Calculated properties

evGW0@r²SCAN predicts that osmium tetraoxide (space group I-42m) has a calculated bandgap of 7.25 eV.
MEAM (force field) gives MnNi5Fe2 (space group I4/mmm) (-3% biaxial strain in the (001) plane) a volume per atom of 11.0 Å^3/atom.
EV93 predicts that LaNbO4 (space group I41/amd) has an electron effective mass of 1.39 m₀.
rev-vdW-DF2 predicts that Hf2ZrSn2S10 (space group P-3m1) (at the lattice parameters of Hf2ZrSn2Se10) has a calculated bandgap of 0.98 eV.
rev-vdW-DF2 predicts that argon (space group R-3m) has an E − E_fcc of -0.06 meV atom⁻¹.
SevenNet-0 (machine-learned potential) gives TaIr3O8 (space group R-3) a C44 of 97.44 GPa, a Poisson's ratio (Voigt–Reuss–Hill average) of 0.355, a polycrystalline P-wave velocity of 5.663 km/s, a speed of sound (shear waves, polycrystal) of 2.684 km/s and a Debye temperature from elastic wave velocities of 412.1 K.
r²SCAN+rVV10 predicts that ordered In0.25Ga0.75P (space group P-4m2) has a directionally averaged hole effective mass (harmonic mean) of 0.227 m₀.
HSE06 gives Nb2MoO8 (space group C2/m) a calculated smallest valence-to-conduction band gap at the same k-point of 1.630 eV.
GFN1-xTB (tight binding) gives Ti4MoCN2 (space group P-6m2) a polycrystalline shear modulus in the Voigt-Reuss-Hill approximation of 81.73 GPa, a Hill-averaged Young's modulus of 213.9 GPa, a C11 of 287.8 GPa, a C12 of 131.7 GPa, a C13 of 120.3 GPa and a C33 of 360.0 GPa.
rVV10 gives C7H11NO4 (space group P21) (at p = 4 GPa) a calculated smallest valence-to-conduction band gap at the same k-point of 4.267 eV.
B3PW91 gives SrPbTe2 (space group P4/mmm) a calculated bandgap of 2.00 eV.
HSE06 gives CaAsP (space group Pna21) (remark: doubtful) a directionally averaged hole effective mass (harmonic mean) of 3.411 m₀.